Computed values

With DFT-LDA, we obtain for the rutile modification of TiO2 ((101) film strained 50% of the way to the lattice of WO2, space group P1, the ideal rutile cell's axes) (remark: the same calculation in PBEsol on the r2SCAN+rVV10 structure missed its lab check) an electronic dielectric constant along a of 6.94, a clamped-ion permittivity along the b axis of 7.14 and an optical permittivity ε∞ along c of 8.83.